Computed values

| compound | theory | remark | result |
|---|---|---|---|
| monoclinic MgWO<sub>4</sub>(010) with a tetragonal CuAl<sub>2</sub>(101) overlayer | r2SCAN+rVV10 | this method failed a lab check: work of separation | W<sub>sep</sub> 0.70 J m-2 |
| Zn(0001)/AlF<sub>3</sub>(11−20) interface | r2SCAN+rVV10 | this method failed a lab check: a work of adhesion's change between two substrates | W<sub>sep</sub> 0.22 J m-2; interfacial work of adhesion (bounded above by 2γ of the metal) 0.22 J m-2; contact angle 129 ° |
| Li(110)/Ta<sub>2</sub>Si(101) interface | r2SCAN+rVV10 | - | W<sub>sep</sub> 2.29 J m-2; interfacial work of adhesion (bounded above by 2γ of the metal) 1.10 J m-2; contact angle 0 °; equilibrium interfacial distance d<sub>0</sub> 1.86 Å |
| C2/m MgV2O6(001) on R-3c Al2O3(01-12) | r2SCAN+rVV10 | - | W<sub>sep</sub> 1.33 J m-2; minimum atom–atom distance between film and substrate 1.81 Å; potential step due to the interface dipole -0.80 eV |
| NiAl(110)/W<sub>2</sub>C(111) interface | r2SCAN+rVV10 | - | W<sub>sep</sub> 3.01 J m-2; interfacial work of adhesion (bounded above by 2γ of the metal) 3.01 J m-2; equilibrium interfacial distance d<sub>0</sub> 1.78 Å |
| tetragonal TaNi<sub>2</sub>(001) with a hexagonal TaB<sub>2</sub>(10-12) overlayer | r2SCAN+rVV10 | - | W<sub>sep</sub> 5.10 J m-2; minimum atom–atom distance between film and substrate 2.03 Å; work function of TaB<sub>2</sub> minus that of TaNi<sub>2</sub> -0.22 eV |
| F-43m GaN(110) on Pm-3m SrTiO3(110) | r2SCAN+rVV10 | - | W<sub>sep</sub> 1.52 J m-2; minimum atom–atom distance between film and substrate 1.85 Å; potential step due to the interface dipole 0.87 eV |
| cubic SiGe(110) with a monoclinic Al<sub>2</sub>O<sub>3</sub>(100) overlayer | r2SCAN+rVV10 | - | W<sub>sep</sub> 0.29 J m-2; minimum atom–atom distance between film and substrate 1.71 Å; potential step due to the interface dipole -0.78 eV |
| tetragonal NiF<sub>2</sub>(100) with a hexagonal VB<sub>2</sub>(10-12) overlayer | r2SCAN+rVV10 | this method failed a lab check: work of separation | W<sub>sep</sub> 1.31 J m-2 |
| I213 Hg3S2Cl2(100) on F-43m TbNiSb(100) | r2SCAN+rVV10 | - | W<sub>sep</sub> 1.74 J m-2; minimum atom–atom distance between film and substrate 2.21 Å; potential step due to the interface dipole 0.74 eV |
| trigonal CaMg<sub>2</sub>Sb<sub>2</sub>(0001) with a tetragonal CuGaSe<sub>2</sub>(110) overlayer | r2SCAN+rVV10 | - | W<sub>sep</sub> 0.72 J m-2; minimum atom–atom distance between film and substrate 2.50 Å; potential step due to the interface dipole 1.26 eV |
| rhombohedral RbLuO<sub>2</sub>(0001) with a trigonal CaMg<sub>2</sub>N<sub>2</sub>(0001) overlayer | r2SCAN+rVV10 | - | W<sub>sep</sub> 0.18 J m-2; minimum atom–atom distance between film and substrate 3.98 Å; potential step due to the interface dipole 0.62 eV |
| cubic CdTe(110) with a rhombohedral As(0001) overlayer | r2SCAN+rVV10 | this method failed a lab check: work of separation | W<sub>sep</sub> 0.23 J m-2 |
| Fm-3m GeTe(100) on Fddd Ag2SO4(001) | r2SCAN+rVV10 | - | W<sub>sep</sub> 0.59 J m-2; minimum atom–atom distance between film and substrate 2.07 Å; potential step due to the interface dipole -0.68 eV |
| Mg(0001)/Ti-terminated TiB<sub>2</sub>(0001) interface | r2SCAN+rVV10 | - | W<sub>sep</sub> 2.74 J m-2; interfacial work of adhesion (bounded above by 2γ of the metal) 1.33 J m-2; contact angle 0 °; equilibrium interfacial distance d<sub>0</sub> 2.59 Å |
| hexagonal MoTe<sub>2</sub>(0001) with a trigonal SnS<sub>2</sub>(0001) overlayer | r2SCAN+rVV10 | - | W<sub>sep</sub> 0.30 J m-2; minimum atom–atom distance between film and substrate 3.86 Å; potential step due to the interface dipole 0.27 eV |
| In(101) on C-ended W2C(110) (ζ-Fe2N structure) | r2SCAN+rVV10 | - | W<sub>sep</sub> 1.86 J m-2; interfacial work of adhesion (bounded above by 2γ of the metal) 1.03 J m-2; contact angle 0 °; equilibrium interfacial distance d<sub>0</sub> 2.19 Å |
| trigonal MgBe<sub>2</sub>N<sub>2</sub>(10-11) with a cubic AlAs(100) overlayer | r2SCAN+rVV10 | - | W<sub>sep</sub> 0.91 J m-2; minimum atom–atom distance between film and substrate 1.90 Å; potential step due to the interface dipole 2.18 eV |
| CuPd(110)/WO<sub>3</sub>(010) interface | r2SCAN+rVV10 | this method failed a lab check: a work of adhesion's change between two substrates | W<sub>sep</sub> 0.71 J m-2; interfacial work of adhesion (bounded above by 2γ of the metal) 0.71 J m-2; contact angle 130 ° |
| P212121 BaGeO3(001) on F-43m BeTe(100) | r2SCAN+rVV10 | - | W<sub>sep</sub> 1.26 J m-2; minimum atom–atom distance between film and substrate 1.52 Å; potential step due to the interface dipole -2.97 eV |
| monoclinic ScAl<sub>3</sub>N<sub>4</sub>(010) [wurtzite (11-20)] with a hexagonal Ru(10-11) overlayer | r2SCAN+rVV10 | this method failed a lab check: work of separation | W<sub>sep</sub> 2.60 J m-2 |
| hexagonal MgMoN<sub>2</sub>(0001) with a hexagonal ZrTe(10-11) overlayer | r2SCAN+rVV10 | this method failed a lab check: work of separation | W<sub>sep</sub> 1.34 J m-2 |
| tetragonal NdOCl(001) with a tetragonal Ba<sub>2</sub>SnO<sub>4</sub>(001) overlayer | r2SCAN+rVV10 | - | W<sub>sep</sub> 0.38 J m-2; minimum atom–atom distance between film and substrate 3.27 Å; potential step due to the interface dipole -0.15 eV |
| trigonal Sb<sub>2</sub>Te(0001) with a cubic HfB<sub>12</sub>(100) overlayer | r2SCAN+rVV10 | - | W<sub>sep</sub> 0.95 J m-2; minimum atom–atom distance between film and substrate 2.21 Å; work function of HfB<sub>12</sub> minus that of Sb<sub>2</sub>Te 0.41 eV |
| orthorhombic Ca<sub>2</sub>Ge(100) with a cubic Ni<sub>3</sub>Ge(111) overlayer | r2SCAN+rVV10 | this method failed a lab check: work of separation | W<sub>sep</sub> 1.53 J m-2 |
| cubic SnF<sub>3</sub>(100) with a tetragonal BaTiO<sub>3</sub>(100) overlayer | r2SCAN+rVV10 | - | W<sub>sep</sub> 0.96 J m-2; minimum atom–atom distance between film and substrate 1.95 Å |
| C2/m As2Te3(001) on Immm Sr2PdO3(001) | r2SCAN+rVV10 | - | W<sub>sep</sub> 0.46 J m-2; minimum atom–atom distance between film and substrate 1.95 Å; potential step due to the interface dipole 1.92 eV |
| tetragonal AlInP<sub>2</sub>(100) [zincblende (110)] with a cubic CdS(110) overlayer, fit 3 | r2SCAN+rVV10 | - | W<sub>sep</sub> 0.84 J m-2; d<sub>min</sub> across the interface 2.13 Å; interface dipole barrier -0.19 eV |
| rhombohedral AgScO<sub>2</sub>(0001) with a hexagonal Co(0001) overlayer | r2SCAN+rVV10 | this method failed a lab check: work of separation | W<sub>sep</sub> 1.93 J m-2 |
| Fm-3m HoAs(100) on Fm-3m LaMg3(100) | r2SCAN+rVV10 | - | W<sub>sep</sub> 1.20 J m-2; minimum atom–atom distance between film and substrate 2.65 Å; work function of HoAs minus that of LaMg<sub>3</sub> 0.90 eV |
| cubic SiC<sub>2</sub>N<sub>4</sub>(110) with a tetragonal Si<sub>3</sub>Ge(112) [diamond structure (110)] overlayer | r2SCAN+rVV10 | - | W<sub>sep</sub> 0.44 J m-2; minimum atom–atom distance between film and substrate 1.72 Å; potential step due to the interface dipole -0.06 eV |
| hexagonal TaSi<sub>2</sub>(10-10) with a cubic Co<sub>2</sub>MnSi(110) overlayer | r2SCAN+rVV10 | - | W<sub>sep</sub> 3.89 J m-2; minimum atom–atom distance between film and substrate 2.21 Å; work function of Co<sub>2</sub>MnSi minus that of TaSi<sub>2</sub> 0.29 eV |